crystal & symmetry & method & compression modulus [GPa] \\
\hline
ordered Cs$_{2}$AgP$_{0.5}$As$_{0.5}$ & Amm2, #38 & PET-MAD-S 1.6 (machine-learned potential) & 18 \\